{"compound": "the aqueous cleavage of the Si-N bond of Si(NHSiH3)F2-NHSiH3 (a cluster model of silicon nitride) by acid hydrolysis with H3O⁺", "system": "3 further explicit waters, etchant at 1 mol/L, a second alternative to the lowest path found, associative path", "method": "LC-ωPBE-D3(BJ)/SMD//B3LYP-D4", "remark": "this method missed its lab check; ωB97M-V's Si-N barriers are far below those from measured etch rates", "activation free energy at 25 °C (largest rise from the reactants or any earlier minimum) [kJ/mol]": 62.4}
{"compound": "amorphous In-Zn-O with In:Zn = 1:2", "system": "O atom (bonded to 1 In and 3 Zn at 1.96 to 2.23 Å), quenched, defect-free, sample ID 5", "method": "DFT-r2SCAN", "remark": "such values missed their lab check; a learned potential made the glass", "nuclear quadrupole coupling constant C_Q of ¹⁷O [MHz]": 3.79, "quadrupole asymmetry parameter η": 0.18}
{"compound": "manganese at the coincidence-lattice interface of rhodium (111) with the nitrogen-terminated (111) face of TiN", "system": "1 solute per 1.00 nm², 16:13 surface unit cell match, twist angle 13.9°, TiN strain -0.4% and -0.4%", "method": "DFT-PBEsol", "remark": "the same calculation in r2SCAN missed its lab check; an idealized interface, with no sites tried inside the TiN", "Rice-Wang ΔW_sep per solute, solute retained on the cleaved Rh surface (< 0 embrittling) [eV]": 0.53}
{"compound": "Re", "space_group": "P63/mmc", "system": "free-standing 1.91 nm thick (10-10) film, 16 atomic layers, both faces Re-terminated and cut 0.80 Å above the next layer", "method": "PBEsol + non-self-consistent spin-orbit coupling on rescaled r2SCAN geometries", "g(E_F), electronic density of states per atom at the Fermi level [states/(eV atom)]": 0.763}
{"compound": "NH2/H-terminated AlN(10-10) (NH2 on every top Al, H on every top N) with 4.3 NH2 nm⁻² exchanged for Br", "system": "reaction NH2(surface) + HBr(g) → Br(surface) + NH3(g), 0.93 nm² slab cell", "method": "(RPA+rSE)@PBEsol//r2SCAN+rVV10", "remark": "not checked against measurements", "ΔE_r averaged over coverage from 0 to this value [eV]": -0.86}
{"compound": "N at the symmetric Σ5 (310)[001] tilt GB in W (bcc)", "system": "interstitial dopant, areal concentration 6.3×10¹⁸ m⁻²", "method": "LAK + Landauer transport", "remark": "the same calculation in r2SCAN missed its lab check on pure metals' clean boundaries; the solute changed the boundary's structure; may not be converged", "impurity-induced excess boundary resistance (resistance × area) [fΩ m²]": 0.46, "specific resistance [fΩ m²]": 1.74, "average reflection probability R [%]": 57.1, "specific Landauer conductance (per unit area) [×10¹⁵ S/m²]": 0.3281}
{"compound": "fivefold site of GaF3(01-12)", "system": "ligand transfer F* + SiCl4 → Cl* + SiFCl3, which hands Cl to a top Ga atom (originally bonded to 5 F; already with 1 Cl in place of as many F), 2.01 nm² slab cell", "method": "ωB97M-V//r2SCAN+rVV10", "remark": "not checked against measurements; other bonds change too", "ΔE_rxn (separated reactants → adsorbed products, before desorption) [eV]": -1.29}
{"compound": "HfZrO4", "space_group": "Pc", "system": "Sr on Hf's site next to a vacancy of O, polar orthorhombic phase, Hf and Zr in alternate (001) planes, charge 0, on the O site with 2 Hf at 2.04 to 2.13 Å and 1 Zr at 2.17 Å, atom: O with 2 Zr at 2.09 to 2.21 Å, 1 Hf at 2.12 Å and 1 Sr at 2.51 Å, 2.5 Å from the defect", "method": "r2SCAN ΔSCF", "remark": "such values missed their lab check", "O 1s binding energy shift with respect to the corresponding site in the pristine bulk [eV]": -0.58, "O 1s core-level shift with respect to the site-averaged pristine bulk value [eV]": -0.35, "initial-state contribution to the O 1s core-level shift relative to the same site in the perfect crystal [eV]": -0.56, "screening contribution to the O 1s binding-energy shift with respect to the corresponding site in the pristine crystal [eV]": -0.02}
{"compound": "Mo(110) with 0.9 I/nm² on the terrace", "system": "etch step *MoI + *I → MoI2(g) (the Mo is an adatom, and takes I from the terrace), 1.12 nm² slab cell", "method": "r2SCAN+rVV10", "remark": "not checked against measurements", "reaction energy with the adsorbed products as the final state [eV]": 0.15}
{"compound": "reaction Ru(dmpd)2(g) + H2(g) → Ru(s) + 2 Hdmpd(g)", "system": "Hdmpd: 2,4-dimethyl-1,3-pentadiene, dmpd: 2,4-dimethylpentadienyl", "method": "optB88-vdW//rev-vdW-DF2", "remark": "this method missed its lab check, putting depositions too far uphill", "ΔE_elec of reaction [eV]": -1.25, "Δ_rG at 200 °C, p_i = 1 bar for every gas [eV]": -1.66, "Δ_rG at 300 °C, p_i = 1 bar for every gas [eV]": -1.78, "Δ_rG at 400 °C, p_i = 1 bar for every gas [eV]": -1.90}
{"compound": "zinc-blende-type Zn0.67Mg0.33O alloyed with Si, with cation-site fractions of 2.08% Si and 2.08% compensating vacancies", "system": "zero stress, one Zn30Mg16SiO48 special quasirandom structure (SQS)", "method": "r2SCAN+rVV10", "Q_Bader(Zn), mean [e]": 1.27, "Q_Bader(Mg), mean [e]": 1.73, "Q_Bader(Si), mean [e]": 3.29, "Q_Bader(O), mean [e]": -1.44}
{"compound": "Zn-doped antipolar orthorhombic Pbca ZrO2 with 3.12% Zn on the cation sites and 1.56% charge-compensating O vacancies on the O sites", "system": "on a (111) polar-phase template at +2% epitaxial strain, in its own energetically favored orientation, one Zr31ZnO63 quasirandom configuration", "method": "HSE06 on r2SCAN+rVV10 geometries", "remark": "not checked against measurements", "theoretical band gap (counting any defect levels) [eV]": 5.03}
{"compound": "2H-WS2", "space_group": "P63/mmc, no. 194", "system": "(N_S–H_i) defect complex, 2H polytype, at the measured lattice, charge 0, C3v symmetry, local vibrational mode: the 2nd highest of 4, a bend or wag of H across its bond to N, 2-fold degenerate", "method": "DFT-r2SCAN", "Δω_harm (H→D at the defect) [cm^-1]": -208.9, "harmonic isotopic frequency ratio ω_H/ω_D (D substituted for the H atom of the defect)": 1.299, "harmonic ¹⁴N → ¹⁵N isotope shift for the defect N atom [cm^-1]": -3.3}
{"compound": "SiHCl2 on Si-terminated Mo3Si(110) with 3.0 preadsorbed CO per nm²", "system": "slab cell with a surface area of 1.35 nm²", "method": "rev-vdW-DF2", "closest Si(ads)–Mo(surf) contact [angstrom]": 2.48, "minimum Si-Si bond length between adsorbate and surface [angstrom]": 2.73, "closest H(ads)–Mo(surf) contact [angstrom]": 1.86, "length of the longest Cl-Si bond within the adsorbed species [angstrom]": 2.12, "length of the Si–H bond in the adsorbed state [angstrom]": 1.69}
{"compound": "aqueous H2O2–F⁻ oxidation of the Si–Si bond of SiF3–SiH3 as a molecular model of silicon", "system": "multi-step oxidation pathway, 3 extra explicit waters, 1 mol L⁻¹ pre-associated etchant", "method": "ωB97M-V/SMD//B3LYP-D4", "remark": "this method missed its lab check", "electronic energy of the reactant complex relative to the isolated reactants [kJ/mol]": -27.5, "electronic energy ΔE of the first intermediate (an adduct) with the separated reactants as zero [kJ/mol]": -84.5, "electronic energy of the second transition state relative to the separated reactants (Si-O forms and 2 H transfers) [kJ/mol]": -43.2, "INT2 (adduct) electronic energy relative to infinitely separated reactants [kJ/mol]": -49.3, "electronic energy of the third transition state relative to the separated reactants (Si-O forms, Si-Si breaks, O-O breaks and H transfer) [kJ/mol]": -29.1, "electronic energy of the post-reactive complex measured from the reactants at infinite separation [kJ/mol]": -644.2}
{"compound": "gaseous AlHMe", "system": "name: hydrido(methyl)aluminium", "method": "G0W0@ωB97X-D3(BJ)//ωB97X-D3(BJ)", "remark": "not checked against measurements", "negative of the energy of occupied level 1 relative to vacuum, counted from the highest, degenerate levels grouped [eV]": 7.7, "negative of the energy of occupied level 2 relative to vacuum, counted from the highest, degenerate levels grouped [eV]": 10.5, "negative of the energy of occupied level 3 relative to vacuum, counted from the highest, degenerate levels grouped [eV]": 10.9, "negative of the energy of occupied level 4 relative to vacuum, counted from the highest, degenerate levels grouped [eV]": 13.1, "negative of the energy of occupied level 5 relative to vacuum, counted from the highest, degenerate levels grouped [eV]": 13.8, "negative of the energy of occupied level 6 relative to vacuum, counted from the highest, degenerate levels grouped [eV]": 14.1}